Crystal; Case; Functional; Remark; Result
antipolar orthorhombic (Pbca) Hf0.5Zr0.5O2; clamped to the polar phase's (111) plane at -1% biaxial strain, in its own lowest orientation, one quasi-random Hf16Zr16O64 cell; r2SCAN+rVV10; -; "average QTAIM atomic charge of Hf 2.73 e; average QTAIM atomic charge of Zr 2.69 e; average QTAIM atomic charge of O -1.35 e"
P21/c HfO2; εxx = εyy = -3% referred to the polar phase's (101) plane, this phase's own lowest-energy orientation; r2SCAN+rVV10; the monoclinic phase is strongly distorted; "average QTAIM atomic charge of Hf 2.73 e; average QTAIM atomic charge of O -1.36 e"
polar orthorhombic (Pca21) HfO2 with uncompensated vacancies on 1.56% of the O sites; (111) film at 0% biaxial strain, Hf32O63 cell; r2SCAN+rVV10; -; "average QTAIM atomic charge of Hf 2.69 e; average QTAIM atomic charge of O -1.37 e"
nitrogen-doped t-HfO2 (P42/nmc), anion-site dopant fraction 3.12%, compensating oxygen-vacancy fraction 1.56% of O sites; Hf32O61N2 supercell in its lowest-energy orientation, clamped to the +2% biaxially strained (001) plane of the polar phase; r2SCAN+rVV10; the tetragonal cell is distorted, and is tetragonal only on average; "average QTAIM atomic charge of Hf 2.72 e; average QTAIM atomic charge of O -1.37 e; average QTAIM atomic charge of N -1.79 e"